We ran PET-OMAD-S (machine-learned potential) on Pb2InLa6 in P-62m and found that its average volume per atom is 33 Å³/atom.
When the (0001) surface of IrSr3N3 in P63/m (10.5 Å thin film) is calculated with r2SCAN+D3(BJ), the density of electronic states g(E) within roughly 0.2 eV on either side of the Fermi level is 0.824 states/eV per atom.
We ran GGA-PBEsol on the (010) surface of B5PAs2Sb2 in Imm2 (6.9 Å thin film) and found that its specific surface energy is 1.5 J/m^2.
We ran HSE06 hybrid DFT on Sn(i)^{0} in SnZnKCs in P21/m (pure-element reservoirs, 32-atom supercell) and found that its formation enthalpy is 1.2 eV.
When Ga(Zn) (site 1 of 3) in Zn5CuHf6 in C2/m (1 in every 10 substituted) is calculated with mBEEF, the density of electronic states g(E) within roughly 0.4 eV on either side of the Fermi level is 0.574 states/eV per atom.
When ScAgTe2 in P2/m is calculated with GGA-PBEsol, the average volume per atom is 28 Å³/atom.
We ran optB88-vdW on Zn(Hg) in HgCdS2 in R3m (1 in every 7 substituted) and found that its substitution energy is -1.1 eV.
When the (001) surface of CrHf2N3 in I4/mmm (13.1 Å thin film) is calculated with HSE06 hybrid DFT, the workfunction is 1.8 eV.
When Al(Ge) in Rh5Mg2B2Ge in P4/mbm (1 in every 4 substituted) is calculated with SG4, the density of electronic states g(E) within roughly 0.4 eV on either side of the Fermi level is 0.239 states/eV per atom.
We ran MACE-MPA-0 (machine-learned potential) on Ni5Ta in C2/m and found that its formation energy from the elements is -0.2 eV atom⁻¹.
We ran rVV10 on an isolated sheet of ZrTeHI in R3m (number of layers: 4) and found that its cleavage energy is 0.5 J/m^2.
When the (110) surface of RuMo2V3 in P4/mmm (4.3 Å thin film) is calculated with GGA-PBEsol, the workfunction is 4.6 eV.
When a neutral Y vacancy in YHfNi2Al4 in Amm2 (32-atom cell) is calculated with GGA-PBEsol, the density of electronic states g(E) within roughly 0.4 eV on either side of the Fermi level is 0.471 states/eV per atom.
We ran vdW-DF2 on neutral vanadium on the Mo site (site 2 of 3) in Mo7V in R-3m (V-rich limit, 32-atom supercell) (remark: doubtful: it includes the strain energy of another functional's geometry) and found that its formation enthalpy is -0.6 eV.
We ran mBEEF on Ti2NAs in P63/mmc and found that its density of electronic states g(E) within roughly 0.4 eV on either side of the Fermi level is 0.364 states/eV per atom.
When Va(Mg)^{0} (site 1 of 3) in AlGaMg3N4 in Cc (36 atoms per supercell) is calculated with GGA-PBEsol (remark: doubtful: a label or description may not fit the structure that was computed), the average outward movement of the atoms coordinating the defect site is 0.038 Å and the displacement d_max of the most displaced host atom is 2.292 Å.